| compound | symmetry | method | largest lasting moment of a d shell in the paramagnet [μB] | largest instantaneous moment of a d shell [μB] | mass enhancement of the quasiparticles |
|---|---|---|---|---|---|
| VMnFeAl intermetallic | F-43m | PBEsol+DMFT | 0.689 | 2.024 | 1.629 |